| compound | symmetry | case | theory | remark | result |
|---|---|---|---|---|---|
| HfO2 | Pca21 | Ti on Hf's site next to interstitial O, charge +2, at a 3-fold site of O, C1 symmetry | PBEsol at r2SCAN's lattice | - | bond length O-O (the shortest at the defect) 1.445 Å; bond length O-O (the 2nd shortest at the defect) 1.471 Å |
| α-cristobalite SiO2(101) slab with single (Q3) silanols at a coverage of 4.9 nm⁻² | - | O atom (in C3H9O5Si; bonded to O and C) of the adsorbed product of the step O-SiMe(OMe)2* + O3 → O-Si(OMe)2(OOOMe)* (earlier: SiMe(OMe)3 binds at O-H and loses OMe as MeOH), at a coverage of 0.61/nm² | r2SCAN+rVV10 | the product may have lower forms | bond length O-O 1.38 Å; bond length O-C 1.43 Å; height above the adsorbate-free surface's top heavy atom 2.5 Å |
| clean hexagonal La2O3(0001) | - | surface O atom (bonded to O and 3 La; 1.4 Å below the adsorbate-free surface's top heavy atom) beside reacted SF6 (split into F4S (on La) and 2 × F (on La)), at a coverage of 0.83/nm² | r2SCAN+rVV10 | other products may be lower | bond length O-O 1.48 Å; shortest bond length O-La 2.42 Å; longest bond length O-La 2.49 Å |